Computed values

Task: estimate the r²SCAN+rVV10//rev-vdW-DF2 result for the reaction CH3CNCH2* → CH2CNCH2* + H* on Ni/Si-terminated NiSi(111) (remark: not checked against measurements; the surface itself rearranges).
Answer: ΔrE for separately adsorbed species -0.33 eV

Task: estimate the rev-vdW-DF2 result for atomic chlorine adsorbed as a layer on W(110) (1.14 nm² cell).
Answer: work function of the adsorbate-covered surface at 12.3 per nm² 5.40 eV, average QTAIM (Bader) charge per adsorbate at 12.3 nm⁻² -0.49 e, work function of the adsorbate-covered surface at 14.1 per nm² 5.83 eV and average QTAIM (Bader) charge per adsorbate at 14.1 nm⁻² -0.47 e

Task: estimate the r2SCAN result for an O atom (bonded to 4 In at 2.15 to 2.19 Å) in a-In–Ga–Zn–O with cation ratio In:Ga:Zn = 4:1:1 (defect-free, quenched sample 4) (remark: such values missed their lab check; a learned potential made the glass).
Answer: ¹⁷O C_Q 1.34 MHz and asymmetry parameter η of the electric field gradient tensor 0.58

Task: estimate the rev-vdW-DF2 result for the reaction Ru(CO)* → Ru* + CO* on Ru(10-11).
Answer: transition-state Ru–C bond length for the bond being broken 2.91 angstrom, ν_imag of the transition state (magnitude, slab frozen) 76 1/cm, net Bader charge on the adsorbate in the activated complex -0.31 e and ΔZPE‡ (forward) 0.01 eV

Task: estimate the optB88-vdW//rev-vdW-DF2 result for the decomposition of adsorbed Al(N(CH3)2)Cl to adsorbed AlCl and N(CH3)2 on the Al/Rh termination of RhAl(110) (remark: the same calculation in rev-vdW-DF2 missed its lab check).
Answer: reaction barrier measured from the adsorbed reactant 0.76 eV

Task: estimate the PBEsol result for phi-AgIn2 (I4/mcm).
Answer: a 6.8361 angstrom and c-axis length 5.5828 angstrom
Experiment gives it a = 6.883, c = 5.615 Å (CuAl2 type).

Task: estimate the r2SCAN result for Pt incorporated on the Si sublattice (PtSi) in TiSi (Pnma).
Answer: relaxation volume in a 192-site supercell 7.4 Å³, minimum interatomic distance between the defect atom and Si 2.38 angstrom and Q_Bader(Pt), defect atom -2.27 e

Task: estimate the LAK on r²SCAN geometries result for an O atom (bonded to 1 In and 3 Zn; 3.12 Å from the defect) (the higher in coupling of 2 such) at interstitial H (charge -1; as H on metal; nearest metals Zn at 1.6 Å, In at 2.1 Å, Ga at 2.7 Å, Zn at 2.8 Å and In at 3.2 Å) in a-In–Ga–Zn–O with cation ratio In:Ga:Zn = 2:1:1 (remark: such values missed their lab check; a learned potential made the glass; usually not the lowest form at this charge).
Answer: ¹⁷O C_Q 1.85 MHz

Task: estimate the r2SCAN result for a Zn atom (bonded to 4 O; 3.73 Å from the defect) at interstitial H (charge +1; as a hydroxyl; nearest metals Zn at 2.3 Å, Zn at 2.4 Å, Zn at 2.4 Å, In at 2.5 Å and Zn at 2.6 Å) in a-In–Ga–Zn–O with cation ratio In:Ga:Zn = 1:1:4 (remark: such values missed their lab check; a learned potential made the glass; includes a lasting rearrangement of the glass).
Answer: QCC C_Q for Zn-67 -16.1 MHz and asymmetry parameter η of the electric field gradient tensor 0.85

Task: estimate the unimolecular rate theory on ωB97M-V//PBE0-D3(BJ) result for gaseous RhF5 (10 Pa in 100 Pa of N2) (remark: this method missed its lab check on main-group rates).
Answer: log k upper limit (base 10, k in s⁻¹) for total one-step unimolecular decomposition at 100 °C -3.9, log k upper limit (base 10, k in s⁻¹) for total one-step unimolecular decomposition at 200 °C -0.4, log k upper limit (base 10, k in s⁻¹) for total one-step unimolecular decomposition at 300 °C 1.7, log k upper limit (base 10, k in s⁻¹) for total one-step unimolecular decomposition at 400 °C 3.0 and lower-limit temperature for total one-step unimolecular decomposition at 0.01 s⁻¹ 145 °C

Q: What does ωB97M-V//ωB97X-D3(BJ) give for the gas-phase ion-pair formation e⁻ + GeMe(CF3) → Ge(CF3)⁺ (rearranged) + CH3⁻ + e⁻ (remark: not checked against measurements)?
A: The thermochemical threshold at 0 K is 9.96 eV.

Q: What does r²SCAN+rVV10 on rev-vdW-DF2 geometries give for one gold atom on an unsupported, defect-free monolayer of 1H-TaS2 (remark: this method missed its lab check; noisy, as this method makes the sheet falsely magnetic)?
A: The binding energy at the global-minimum site with respect to the free atom, positive if bound is 1.70 eV and the penetration transition-state energy vs. free atom is 1.82 eV.